Simulation summary

Within DFT-PBE, Ta₂O₅ (I4/mmm) is found to have an energy per atom referenced to the Cm structure of 52.78 meV atom⁻¹. beta-SiC was studied in PET-MAD-S 1.6 (machine-learned potential), where its energy per atom referenced to the Cm structure equals -297.4 meV atom⁻¹. Within DFT-PBEsol, ordered Si₀.₅Sn₀.₅ (P6₃mc) (remark: doubtful: it includes the strain energy of another functional's geometry) is found to have an energy per atom referenced to the Cm structure of -100.5 meV atom⁻¹. CuPt-type In₀.₅Ga₀.₅As was studied in PBE+D3 (remark: doubtful: it includes the strain energy of another functional's geometry), where its energy per atom referenced to the Cm structure equals 1.52 meV atom⁻¹. ordered CdSe₀.₅Te₀.₅ (P4̄m2) was studied in DFT-PBEsol, where its energy per atom referenced to the Cm structure equals -2.72 meV atom⁻¹. perovskite YLaO₃ (Pnma starting geometry) was studied in DFT-PBEsol (remark: doubtful: it includes the strain energy of another functional's geometry), where its energy per atom referenced to the Cm structure equals -18.90 meV atom⁻¹. ordered Mg₀.₅Zn₀.₅O (P3m1) was studied in rigid-ion Morse (force field), where its energy per atom referenced to the Cm structure equals 0.34 meV atom⁻¹.